Calculated properties

ordered Ca2TiSi0.5Ge0.5O6 in I4/mmm was studied in PW91 (remark: doubtful: it includes the strain energy of another functional's geometry), where its E_mix (ref. Ca2TiSiO6 and Ca2TiGeO6, both P4/mmm) equals -1.905 meV atom⁻¹.